BEEF-vdW gives TaGaO<sub>4</sub> (C2/m, no. 12) an E<sub>f</sub> of -2.46 eV atom⁻¹.

r2SCAN+SOC predicts that Na3Sr2CaAsSb2 (Amm2) has an E<sub>f</sub> of -1.02 eV atom⁻¹.

r²SCAN predicts that Ga<sub>2</sub>In<sub>3</sub>P<sub>4</sub>Sb (R3m, no. 160) has an E<sub>f</sub> of -0.30 eV atom⁻¹.

r2SCAN+D3(BJ) gives Ga2SeS (Cm) an E<sub>f</sub> of -0.67 eV atom⁻¹.

r²SCAN gives BaRbCO<sub>3</sub>F (P-6m2, no. 187) an E<sub>f</sub> of -2.58 eV atom⁻¹.

SevenNet-l3i5 (machine-learned potential) gives Sn<sub>3</sub>Mg<sub>2</sub>O<sub>8</sub> (C2/m, no. 12) an E<sub>f</sub> of -1.92 eV atom⁻¹.

GGA-PBEsol gives Al<sub>2</sub>V<sub>6</sub>Nb<sub>3</sub>Ta (R3m, no. 160) an E<sub>f</sub> of -0.13 eV atom⁻¹.

BLYP gives CdMgLi<sub>2</sub>Sb<sub>2</sub> (P-4m2, no. 115) (remark: doubtful: it includes the strain energy of another functional's geometry) an E<sub>f</sub> of -0.54 eV atom⁻¹.

GGA-PBEsol predicts that RuMo<sub>3</sub> (Immm, no. 71) has an E<sub>f</sub> of 0.13 eV atom⁻¹.

GGA-PBEsol predicts that MnCo2InGa2 (I4/mmm) has an E<sub>f</sub> of -0.09 eV atom⁻¹.

r²SCAN predicts that Pt<sub>2</sub>Pd<sub>3</sub>Mg (P-3m1, no. 164) has an E<sub>f</sub> of -0.30 eV atom⁻¹.

r²SCAN gives In<sub>2</sub>EuO<sub>4</sub>I (P4/mmm, no. 123) an E<sub>f</sub> of -1.86 eV atom⁻¹.

r²SCAN gives CdCu<sub>2</sub>GeSTe<sub>3</sub> (Cm, no. 8) an E<sub>f</sub> of -0.28 eV atom⁻¹.

Experiment gives FeSi2 (β-lebeauite, Cmce) a formation enthalpy of -19.4 kcal/mol (298 K). SCAN predicts that FeSi2 (Fm-3m) has an E<sub>f</sub> of -0.08 eV atom⁻¹.

HSE06+D3(BJ) gives Ga<sub>2</sub>Te<sub>4</sub>S (C2/m, no. 12) an E<sub>f</sub> of -0.20 eV atom⁻¹.

GAM gives AgCs<sub>2</sub>Sb (Cmcm, no. 63) an E<sub>f</sub> of -0.28 eV atom⁻¹.

HSE06 predicts that GaZn<sub>2</sub>LaGe (Imm2, no. 44) (remark: doubtful: it includes the strain energy of another functional's geometry) has an E<sub>f</sub> of -0.52 eV atom⁻¹.

HSE06+D3(BJ) predicts that Bi<sub>4</sub>Ga<sub>3</sub>InS<sub>4</sub> (P1, no. 1) has an E<sub>f</sub> of -0.45 eV atom⁻¹.

HSE06 gives Rb2KPdCl2F4 (I4/m) an E<sub>f</sub> of -1.97 eV atom⁻¹.

PET-OMat-S (machine-learned potential) gives AlAgTa (P4/nmm, no. 129) an E<sub>f</sub> of -0.08 eV atom⁻¹.

PET-OMat-S (machine-learned potential) gives RbZnAs (P-6m2) an E<sub>f</sub> of -0.44 eV atom⁻¹.

GGA-PBEsol gives Ga<sub>3</sub>ScSe<sub>4</sub>Te<sub>2</sub> (C2, no. 5) an E<sub>f</sub> of -0.53 eV atom⁻¹.

r²SCAN predicts that Ga<sub>2</sub>AuSc<sub>3</sub> (P4/mmm, no. 123) has an E<sub>f</sub> of -0.73 eV atom⁻¹.

PET-MAD-S 1.6 (machine-learned potential) predicts that MgRbH<sub>2</sub>F (P4/mmm, no. 123) has an E<sub>f</sub> of -1.38 eV atom⁻¹.